PBEsol ΔSCF on r2SCAN+rVV10 geometries run on bare GaAs(110), Cl atom (bonded to As of the surface) of reacted Cl2 (split into Cl (on As) and Cl (on Ga)), coverage 0.74 per nm² (remark: its lab check passed, but had no case like this; other products may be lower) finished: Cl 2p3/2 binding energy (referenced to the vacuum level of the adsorbate-free surface, calibrated to one measured line) = 203.61 eV
r2SCAN+rVV10//rev-vdW-DF2 run on reaction Ir(cod)(Cp)* + O* → Ir(cyclo[CCHCHCHCH])(cod)* + OH* on Ir(211) precovered with 7.7 O per nm², 1.82 nm² cell, cod: 1,5-cyclooctadiene (remark: the same calculation in rev-vdW-DF2 missed its lab check on clean surfaces' barriers; the barrier may be too low, as DFT didn't follow the whole path; the clean surface was searched harder than the layer; it binds differently on the clean surface; the clean surface's cell may differ in width) finished: difference in gas-referenced transition-state energy between the covered and clean surfaces (covered − clean) = 2.73 eV
r2SCAN + transition-state theory run on a-In-Hf-O (In:Hf = 5:1) containing an H_i defect, S4 (155-atom structural model) (remark: a learned potential made the glass; the activation energy is too high, to judge by measurements on In-Ga-Zn oxides) finished: log₁₀ Dq (cm² s⁻¹), q = +1, at 100 °C = -17.3, log₁₀ Dq (cm² s⁻¹), q = +1, at 200 °C = -14.0, log₁₀ Dq (cm² s⁻¹), q = +1, at 300 °C = -11.8, log₁₀ Dq (cm² s⁻¹), q = +1, at 400 °C = -10.2
r2SCAN ΔSCF on r2SCAN+rVV10 geometries run on pristine Ta(110), surface Ta atom (bonded to H and 10 Ta; level with the adsorbate-free surface's top heavy atom; one of 2 alike) beside the adsorbed product of the step NH2* → NH* + H* (earlier: NH2 is adsorbed alone), coverage = 0.81/nm2 (remark: the product may have lower forms) finished: BE(Ta 4f7/2) relative to the Fermi edge with single-line experimental calibration = 21.93 eV, Ta 4f7/2 chemical shift referenced to the substrate's own Ta 4f7/2 line = 0.36 eV, initial-state term of ΔEB(Ta 4f7/2) relative to the substrate line = 0.45 eV, Ta 4f7/2 XPS shift due to final-state effects, measured from the substrate's own peak = -0.09 eV
r2SCAN on r2SCAN+rVV10 geometries run on pristine Rh(111), C atom (bonded to 2 C, and to 2 Rh of the surface) of intact adsorbed dicobalt hexacarbonyl tert-butylacetylene, coverage = 1.01/nm2 (remark: partly dissociated, with a bond stretched by over 18%; at best metastable, as a reacted form is lower) finished: initial-state Bader charge of C (no core hole) = -0.17 e, Bader atomic charge q(C) in the core-hole final state, hole charge counted = -1.06 e, Bader electron gain ΔN of the adsorbate in response to core ionization (overestimates the transferred charge) = 1.10
LDA run on bilayer of GaSe-type GaInS2 (S-Ga-In-S from the bottom) on ZrS2 in AbC CaaC stacking, site order bottom to top, uppercase = anion, coherently strained layers (remark: not checked against measurements) finished: energy relative to AbC AbbA stacking = 71.71 meV per unit cell, interlayer distance between facing atomic planes = 3.495 Å, potential step (top vacuum minus bottom vacuum) = -213.0 mV
HISS run on In vacancy decorated with 2 H atoms near the amorphous HfO2/amorphous In2O3 interface, within non-crystalline In2O3, 0.8 Å from interface no. 1 (remark: one site in one model; the carrier is trapped on other atoms nearby; not checked against measurements) finished: total binding energy with respect to 2 isolated H atoms (positive = stable), with the charge state held at 0 = 9.46 eV
r2SCAN run on NbC [Fm-3m], Pd migration by the vacancy mechanism, on C's site, paired with a vacancy of C (remark: not checked against measurements) finished: Eb(solute–vacancy), with Eb > 0 for attraction = -0.02 eV
PBEsol run on Mo diffusion along the [1-210] symmetric tilt boundary with a (20-21) boundary plane in hcp Ru (remark: the same calculation in r2SCAN missed its lab check) finished: activation energy Q for diffusion parallel to [1-210], incl. any defect formation = 3.27 eV, activation energy Q for diffusion parallel to [10-1-4], incl. any defect formation = 4.64 eV, activation energy in the easiest direction minus the bulk value = -2.29 eV, Qgb,min − Q_bulk + E_seg = -2.51 eV
HSE06 run on 3C-SiC [F-43m], Ag on Si's site, in its lowest form at each charge (remark: the spin is unsure; not checked against measurements) finished: trace of the relaxation volume tensor for q = -1, EF at the VBM = 9.1 Å^3, relaxation volume in charge state -1 with the Fermi level at the conduction band minimum = 9.5 Å^3, strain derivative of the defect formation energy, dE_f/dε, for biaxial tension in the (001) plane, q = -1, EF at the VBM = -176 meV/%, strain sensitivity of the defect formation energy under [110] uniaxial tensile stress, signed minimum over orientations (q = -1, Fermi level at VBM) = -117 meV/%, max ∂E_form/∂ε for [110] uniaxial stress, tension positive, maximum taken over orientations, charge state q = -1, εF = VBM = -68 meV/%
r2SCAN+rVV10 run on adsorbed PH3 on Si(111):F with every surface Si site bearing one F, molecularly adsorbed at 0.87 per nm² (remark: an idealized termination) finished: deformation energy of the surface = 0.19 eV, deformation energy of the adsorbate = 0.03 eV, adsorbate-slab interaction energy, excluding deformation energies = -0.43 eV, nonlocal dispersion contribution to the adsorption energy = -0.17 eV, adsorption ΔZPE = 0.08 eV, ω_max of the adsorbate (harmonic) = 2443 cm-1
r2SCAN run on ZB InP, complex of nitrogen incorporated on the phosphorus sublattice and oxygen incorporated on the phosphorus sublattice, net charge -1 e finished: Bader charge on a single P atom at 5.6 Å from the defect centre = -0.84 e, Bader charge on a single P atom at 6.1 Å from the defect centre = -0.83 e, Bader charge on a single P atom at 6.4 Å from the defect centre = -0.83 e
HSE06 on r2SCAN geometries run on an extra Sr atom in amorphous La2O3, Fermi level at mid-gap (remark: not checked against measurements; a learned potential made the glass; this method may prefer other sites) finished: energetically favored charge state = 2 e
r2SCAN ΔSCF on r2SCAN+rVV10 geometries run on bare W(110), surface W atom (bonded to 10 W, and to Ga of the adsorbate; level with the adsorbate-free surface's top heavy atom) beside intact adsorbed GaMe3, coverage 0.88 per nm² (remark: its lab check passed, but had no case like this; at best metastable, as a reacted form is lower) finished: BE(W 4f7/2) relative to the Fermi edge with single-line experimental calibration = 31.09 eV, W 4f7/2 chemical shift referenced to the substrate's own W 4f7/2 line = -0.31 eV, initial-state term of ΔEB(W 4f7/2) relative to the substrate line = -0.17 eV, W 4f7/2 XPS shift due to final-state effects, measured from the substrate's own peak = -0.14 eV
r2SCAN run on substitutional Ga on the Al site near the interface of Al2O3 on cation-terminated In0.5Ga0.5As(001), 1.6 Å into the amorphous Al2O3 from interface 2, the lower cation-terminated (001) face of In0.5Ga0.5As against Al2O3, at a site bonded to 4 O, Fermi level at the VBM of In0.5Ga0.5As, against α-Ga and fcc Al (remark: one site in one model; includes a wider rearrangement of the stack; not checked against measurements) finished: defect formation energy in charge state 0 = 2.43 eV
r2SCAN run on amorphous In-Ga-Zn oxide (In:Ga:Zn = 1:4:1), Ga atom (bonded to 4 O; 3.43 Å from the defect) at interstitial H (charge -1; as a hydroxyl; nearest metals Ga at 2.3 Å, Zn at 2.6 Å, Ga at 2.6 Å, In at 2.8 Å and Zn at 2.9 Å) (remark: not checked against measurements; a learned potential made the glass; metals trap two of the electrons, and in HSE06 such forms are almost never as stable as charge +1; includes a lasting rearrangement of the glass; without the cell's charged background, about 0.2 eV higher per unit of positive charge; with the core hole its sign may differ) finished: Ga 1s XPS binding energy shift (initial-state approximation) referenced to the mean of all Ga sites in the defect-free film = -0.06 eV, initial-state Ga 1s core-level shift (CLS) from the same atom's binding energy in the pristine structure = 0.04 eV
binary-encounter-Bethe (BEB) theory on G0W0 levels//ωB97X-D3(BJ) run on gaseous Mg(NH2)(NHtBu), name: amido(tert-butylamido)magnesium (remark: not checked against measurements) finished: electron energy at the peak of the ionisation cross section = 70 eV
HSE06-D3(BJ) on r2SCAN+rVV10 geometries run on one Ar atom on free-standing monolayer 1H-MoS2 with a vacancy of one Mo and three of its S neighbours (cut from the upper face), in its physisorption well on the upper side (remark: the defect has reconstructed, with an atom moved to another site) finished: calculated occupied–unoccupied gap at the Brillouin-zone centre (77-atom periodic sheet) = 1.43 eV
rev-vdW-DF2 run on reaction AlBrCl2* → AlBrCl* + Cl* on Al-terminated D023-ZrAl3(110) (remark: this method missed its lab check) finished: activation barrier relative to the adsorbed reactant = 0.11 eV, energy of the activated complex relative to the reactant in the gas phase = -2.16 eV
HSE06 run on monoclinic Ga2O3, beryllium incorporated on the gallium sublattice, Ga site with 4 O ligands, mean bond length 1.84 Å, net spin moment 1 μB when the charge is 0 and 0 μB when it is -1 (remark: such values missed their lab check) finished: PL FWHM (0 K, electron capture, initial charge 0) = 0.62 eV
r2SCAN on HSE06 geometries run on wurtzite AlN, complex of hafnium incorporated on the aluminum sublattice and oxygen incorporated on the nitrogen sublattice, charge -1, spin 1/2, about Cs symmetry, nucleus: Al with 4 N at 1.88 to 1.89 Å, 5.32 Å from the atom with the most spin, mean of 2 alike finished: ²⁷Al CQ = 1.67 MHz, Voronoi spin population of the atom = 0.007 electrons
r2SCAN+rVV10 run on Si0.5Ge0.5(100)-(2×1), with one F on each dimer atom, etch step (*GeF)(*Si)2SiF + F(g) → (*Si)2SiF2 + *GeF• (F• breaking the Si-Ge dimer bond, from the Si side), r(Si–F) 1.59 Å, r(Si–Si) 2.35 and 2.36 Å, r(Si–Ge) 2.47 Å in the initial state, 1.22 nm² cell (remark: one random arrangement of the alloy) finished: ZPE(product) − ZPE(separated reactants) = 0.06 eV
RPBE//r2SCAN+rVV10 run on clean m-ZrO2 (001) surface, etch step *ZrF + HF(g) → *ZrF-F + H (on 1 O), where F is shared with Zr (HF splitting its H-F bond; once the site has reacted with 1 HF), cell area 1.07 nm² (remark: not checked against measurements; the surface is metastable, as it has a lower form) finished: adsorption energy E_ads before reaction (negative = exothermic) = -0.25 eV, E(product) − E(separated reactants) = -1.63 eV
r2SCAN+rVV10 run on Ge-centred dangling bond with Si₂Ge back-bonds near the SiO2/Si0.5Ge0.5(001) interface with Si0.5Ge0.5 at its own relaxed lattice constant, 0.9 Å into the Si0.5Ge0.5 from interface 1, total charge 0, reaction: Ge• + H2 → Ge-H + H (remark: one path at one site in one model; the same calculation in HSE06 missed its lab check) finished: total-energy change from separated reactants to separated products = 1.33 eV